formula; theory; total magnetic moment per cell [Bohr magnetons]; maximum site-projected spin moment [Bohr magnetons]
trilayer nickelate La4Ni3O8; HSE06; 4; 0.819